DFT results

La4RhCl5 [Immm]
functional: r2SCAN+rVV10
net magnetization: 0.00 Bohr magnetons per atom

Mn$_{3}$Zn intermetallic [Pm$\bar{3}$n]
functional: DFT (PBE)
net magnetization: 0.00 Bohr magnetons per atom

lanthanum magnesium phosphide (LaMg$_{3}$P$_{3}$) [P6$_{3}$/mmc]
functional: r2SCAN meta-GGA
net magnetization: 0.00 Bohr magnetons per atom

potassium silver iridium fluoride (KAgIrF$_{7}$) [C2/c]
functional: r2SCAN meta-GGA
net magnetization: 0.00 Bohr magnetons per atom

BaZrO$_{3}$ (BZO) [Imma]
functional: r2SCAN meta-GGA
net magnetization: 0.00 Bohr magnetons per atom

Ti$_{2}$Co$_{4}$HgSn intermetallic [R$\bar{3}$m]
functional: r2SCAN meta-GGA
net magnetization: 0.00 Bohr magnetons per atom

Ca2PtCu [Amm2]
functional: r2SCAN meta-GGA
net magnetization: 0.00 Bohr magnetons per atom

RbPO$_{2}$F$_{2}$ (rubidium difluorophosphate) [Pnma]
functional: r2SCAN meta-GGA
net magnetization: 0.00 Bohr magnetons per atom

Li$_{2}$MgGeO$_{4}$ (lithium magnesium germanate) [Imma]
functional: r2SCAN meta-GGA
net magnetization: 0.00 Bohr magnetons per atom

cesium gold sulfide (CsAuS$_{3}$) [C2/m]
functional: r2SCAN+rVV10
net magnetization: 0.00 Bohr magnetons per atom

LaMnB$_{4}$C [Cmmm]
functional: r2SCAN meta-GGA
net magnetization: 0.00 Bohr magnetons per atom

lutetium hafnium oxide (Lu$_{4}$Hf$_{3}$O$_{12}$) [P$\bar{1}$]
functional: HSE06 hybrid DFT
net magnetization: 0.00 Bohr magnetons per atom

CsSrBr$_{3}$ (cesium strontium bromide) [Pnma]
functional: DFT (PBE)
net magnetization: 0.00 Bohr magnetons per atom

Se$_{2}$S$_{10}$ [C2/m]
functional: r2SCAN+D4
net magnetization: 0.00 Bohr magnetons per atom

Ba$_{3}$As$_{2}$ (barium arsenide) [I$\bar{4}$2d]
functional: DFT (PBEsol)
net magnetization: 0.00 Bohr magnetons per atom

Cs2AgF6 [Cmcm]
functional: DFT (PBEsol)
remark: the magnetic order is undecided
net magnetization: 0.00 Bohr magnetons per atom

copper telluride (Cu$_{3}$Te) [R$\bar{3}$m]
functional: rev-vdW-DF2
net magnetization: 0.00 Bohr magnetons per atom

NiSb$_{2}$Si$_{2}$O$_{10}$ [P2$_{1}$/c]
functional: r2SCAN+U
remark: the magnetic order is undecided
net magnetization: 0.13 Bohr magnetons per atom

lanthanum gold oxide (LaAuO) [P4/nmm]
functional: DFT (PBE)
net magnetization: 0.00 Bohr magnetons per atom

Li2NbH7 [P1]
functional: r2SCAN meta-GGA
net magnetization: 0.00 Bohr magnetons per atom

AuS2I [P-1]
functional: r2SCAN+D4
net magnetization: 0.00 Bohr magnetons per atom

CsInSn2Se6 [P1]
functional: r2SCAN+rVV10
net magnetization: 0.00 Bohr magnetons per atom

strontium vanadium nitride (Sr$_{2}$VN$_{3}$) [C2/c]
functional: r2SCAN meta-GGA
net magnetization: 0.00 Bohr magnetons per atom

Li2WTcO6 [R3]
functional: r2SCAN meta-GGA
net magnetization: 0.00 Bohr magnetons per atom